An In substitutional on Si (In_Si) in FeGdSi (space group P4/nmm, #129) (1 in 8) was studied in PBEsol, where its lattice constant a equals 4.040 Å, its lattice constant c equals 6.582 Å, its mean distance from the doped site to its 4 nearest neighbours equals 2.560 Å and its change in volume per atom equals 2.926 %.
The (11-20) face of C4Ta2WZr (space group R3m, #160) (7.9 Å film) was studied in r²SCAN, where its density of states within about 0.2 eV of the Fermi level equals 0.398 states/eV per atom.
Within PBEsol, the (100) face of AgCuZn2 (space group I-4m2, #119) (9.3 Å film) is found to have a work function of 4.4 eV.
W3Ru (space group Pm-3n) was studied in HSE06, where its density of states within about 0.4 eV of the Fermi level equals 0.760 states/eV per atom.
Within HSE06, a two-dimensional (2D) nanosheet of MoSTe3W (space group P21/m, #11) (2 layers) is found to have a share of 589 nm light that the free film absorbs of 15.22 % and a share of 193 nm light that the free film absorbs of 24.16 %.
Hf3S7SeTa (space group P3m1, #156) was studied in rVV10 (remark: doubtful), where its density of states within about 0.4 eV of the Fermi level equals 0.241 states/eV per atom.
Within HSE06, an Al substitutional on Ga (Al_Ga) in BiGa2Sr5 (space group Fmmm, #69) (1 in 8) is found to have a substitution energy of 0.5 eV.
A Pb substitutional on Cu (Pb_Cu) in chalcopyrite CuInTe2 (1 in 8) was studied in r²SCAN (remark: doubtful), where its substitution energy equals 1.1 eV.
Within PBEsol, CGe4Si5 (space group Cm, #8) is found to have a density of states within about 0.2 eV of the Fermi level of 0.052 states/eV per atom, a shear modulus (Hill average) of 62.67 GPa, a Young's modulus (Hill average) of 153.5 GPa, a Poisson's ratio (Hill average) of 0.225, a Vickers hardness (empirical estimate) of 9.463 GPa and a longitudinal speed of sound in a polycrystal of 6.705 km/s.
CoIrRu2 (space group P-6m2, #187) was studied in SevenNet-l3i5 (machine-learned potential), where its lowest optical phonon at the zone centre (negative if imaginary) equals 42.64 cm⁻¹.
A neutral vacant In site (Vac_In) (site 2 of 4) in AlIn4N5 (space group Cm, #8) (30-atom cell, from the pure elements) was studied in HSE06 (remark: doubtful: it includes the strain energy of another functional's geometry), where its formation energy equals 6.5 eV.
The (110) surface of Ti6C3O2 (space group C2/m) (13.0 Å film) was studied in AM05, where its theoretical band gap equals 0.0 eV.
Within rVV10, Cd4I5Br3 (space group Pm) (remark: doubtful: it relaxed to a cell whose proportions differ from the given one's by over 8%) is found to have a theoretical band gap of 1.9 eV.
Within vdW-DF3-opt2, NaScTiSnO6 (space group R3) (remark: doubtful: it includes the strain energy of another functional's geometry) is found to have an energy of mixing from NaScTi2O6 and NaScSn2O6 in the R3 structure of -1.504 meV/atom.
face-centered cubic Ag was studied in r2SCAN-L (remark: doubtful), where its density of states within about 0.4 eV of the Fermi level equals 0.294 states/eV per atom.
A neutral vacant B site (Vac_B) in BNi (space group Cmcm, #63) (24-atom cell) was studied in r²SCAN, where its largest shift of a host atom equals 0.099 Å.
Within HSE03, neutral Ta on the Nb site (Ta_Nb) in CN3Nb2Ta6 (space group P2/m, #10) (24-atom cell) is found to have a density of states within about 0.4 eV of the Fermi level of 0.358 states/eV per atom.
A neutral Ge vacancy (site 2 of 2) in MgRh4Ge6 (space group I-42m) (33-atom cell) was studied in r²SCAN, where its density of states within about 0.4 eV of the Fermi level equals 0.269 states/eV per atom.
Within HSE06, the (100) face of BaIrRhSn2 (space group P4/nmm, #129) (9.2 Å film) is found to have a work function of 3.6 eV.
Within HSE06, a Br substitutional on Te (Br_Te) in BiInTe (space group Pnma, #62) (1 in 8) is found to have a theoretical widest gap near the Fermi level of 0.610 eV and a theoretical gap between filled and empty levels of 0.000 eV.
Within PBEsol, Se3Sn2 (space group Pnma, #62) is found to have a shear modulus (Hill average) of 14.68 GPa, a Young's modulus (Hill average) of 37.83 GPa, a Poisson's ratio (Hill average) of 0.288, a longitudinal speed of sound in a polycrystal of 2.836 km/s, a transverse speed of sound in a polycrystal of 1.547 km/s and an elastic Debye temperature of 174.1 K.
Within PET-MAD-S 1.6+D3(BJ) (machine-learned potential), a sheet of In3SeF7 (space group P3m1) (1 layer) is found to have a formation energy of -2.4 eV per atom.
Within PBEsol, Au2GaSrZn (space group I-4m2, #119) is found to have a bulk modulus of 77 GPa.
BaFMgP (space group P4/nmm, #129) was studied in r²SCAN, where its formation energy equals -2.3 eV per atom.
The (11-20) face of Al2BaZn (space group R-3m, #166) (6.5 Å film) was studied in r²SCAN, where its surface energy equals 0.6 J/m².
Within HSE06, a (101) film of Sr2YCu3O6 (about 11 Å thick (on the ordered crystal's own axes), with Au for the outermost Cu) (remark: doubtful) is found to have a work function of 5.0 eV.
Within rVV10, Re substituting for Hf (10-fold site) in Hf3Te2 (space group I4/mmm) (1 in 15) is found to have a density of states within about 0.4 eV of the Fermi level of 0.487 states/eV per atom.
Sn substituting for Al (site 1 of 3) in Sr2MgIn3Al4 (space group P-4m2) (1 in 16) was studied in HSEsol, where its density of states within about 0.4 eV of the Fermi level equals 0.220 states/eV per atom.
A Nb substitutional on Hf (Nb_Hf) in Hf2PSe2 (space group R-3m, #166) (1 in 14) was studied in r2SCAN+D3(BJ), where its density of states within about 0.4 eV of the Fermi level equals 0.254 states/eV per atom.
The (11-20) surface of Ca4Ag2InGa (space group R-3m) (5.2 Å film) was studied in r²SCAN, where its mean distance to the nearest neighbour equals 2.990 Å, its distance between the film's outermost nuclei equals 3.004 Å and its shortest distance between two atoms equals 2.909 Å.
Within PBEsol, Sn substituting for Zn in zinc-blende ZnS (space group F-43m) (1 in 16) is found to have a substitution energy of 2.2 eV.
Within r²SCAN, a neutral Ir-on-Sb antisite in Y5Ir2Sb (space group Fmmm) (32-atom cell) is found to have a mean outward shift of the defect site's first shell of neighbours of -0.104 Å and a largest shift of a host atom of 0.203 Å.